First-principles data

DFT-LDA gives the V_Cu⁰ defect in NiCuAl₄ (P3̄m1) (24-atom host supercell) a DOS near EF (about ±0.4 eV) of 0.402 states/eV per atom.